Simulation summary

low-density a-InGaZnO4 (ρ = 5.53 g/cm³), O atom (neighbours Ga at 1.83 Å (which has 5 O), In at 2.11 Å (6 O), In at 2.13 Å (5 O)), pristine structure from quench run 2, 1 eV line broadening, absolute energy scale set by the measured peak of ZnO
functional: r2SCAN with a full core hole
remark: not checked against measurements; a learned potential made the glass
oxygen K-edge photoabsorption cross section at peak 1 of 4: 1.09 Mb
absolute height of the 2nd of 4 peaks in the oxygen K-edge absorption spectrum: 0.64 Mb
σ_peak (O K-edge XAS, peak 3 of 4): 0.76 Mb
photoabsorption cross-section σ at O K-edge peak 4 of 4: 0.37 Mb